Calculated properties

We ran r2SCAN on Co4NiPtGa6 in I4/mmm (15 GPa) and found that its change in volume is -6.394 %. When Ti3Sn2S5Se5 in P3m1 (8 GPa) is calculated with r2SCAN+D3(BJ), the change in volume is -13.63 %. We ran r2SCAN on AlBP2 in R3m (at 4 GPa) and found that its change in volume is -3.376 %. When BaMg2As2O8 in R-3 (3 GPa) is calculated with r2SCAN, the change in volume is -4.833 %.